First-principles data

At the r2SCAN+rVV10 level, the band of the symmetric C-H stretch of CH3 bonded to N (5 modes per cell) at the reacting site after the step Hf-O-H* + Zr(NMe2)4 → Hf-O-Zr(NMe2)3* + HNMe2 (earlier: HfCl4 binds at O-H and loses Cl as HCl, then H2O replaces the grafted group's Cl with OH, releasing HCl (three times)) on hydroxylated α-cristobalite SiO2(101) (single silanols, 4.9 OH/nm²) (1.6 nm² cell) (remark: the product may have lower forms) shows an average length of the bonds undergoing the stretching vibration of 1.101 Å and a Cartesian spring constant between the bonded atoms along the internuclear axis of 27.3 eV/Å².